crystal; system; method; remark; initial-state Zn 1s binding-energy shift (relative to its element's mean in the defect-free film) [eV]; initial-state Zn 1s binding-energy shift (relative to the same atom without the defect) [eV]
low-density amorphous structure of InGaZnO₄ at 4.75 grams per cubic centimetre; "Zn atom (with a share of the trapped electrons; neighbours O at 1.96, 1.98 and 2.12 Å; nearest metal In at 2.58 Å; 1.74 Å from the defect) at an O vacancy (charge 0; the missing O was bonded to 1 In, 1 Ga and 1 Zn; nearest metals In at 1.5 Å, Zn at 1.7 Å, Ga at 2.7 Å, Zn at 2.9 Å and Zn at 3.5 Å)"; r²SCAN; "not checked against measurements; a learned potential made the glass; includes a lasting rearrangement of the glass; with the core hole its sign may differ"; 0.10; 0.47